Calculated properties

Formula  Space group  Case  Functional  Remark  Result
tetragonal RhTi$_{2}$  #139  (001) slab, 14.5 Å film  r²SCAN-L  -  work function φ 4.10 eV
Mg3PdIn  C2/m  (110) surface, 8.3 Å film  SCAN+rVV10  doubtful  N(E) within ~0.2 eV of E$_{F}$ 0.324 states/eV per atom